HSE06 hybrid DFT gives chalcopyrite-type ZnGeP2 a computed lowest direct bandgap of 2.04 eV. When it is measured, the smallest direct gap is 2.34 eV (chalcopyrite, 298 K, at Gamma).